When the recoil ejection of TiF from the surface of F-modified TiN(100) (5.6 F nm⁻² added to the bare surface) (kick along the outward normal to the group TiF as a whole, which has 5 Ti-N bonds to the surface and whose Ti lies 1.79 Å below the highest atom, 0.71 nm² cell at 0 K, one trajectory after a recoil of 8.993 eV) is calculated with r2SCAN molecular dynamics, the magnetic moment summed over the atomic spheres of the TiF at 10.15 fs is 0.00 μ_B, the magnetic moment summed over the atomic spheres of the TiF at 21.66 fs is 0.72 μ_B, the magnetic moment summed over the atomic spheres of the TiF at 34.67 fs is 1.22 μ_B, the magnetic moment summed over the atomic spheres of the TiF at 50.7 fs is 1.57 μ_B, the magnetic moment summed over the atomic spheres of the TiF at 70.35 fs is 1.78 μ_B and the magnetic moment summed over the atomic spheres of the TiF at 95.61 fs is 1.85 μ_B.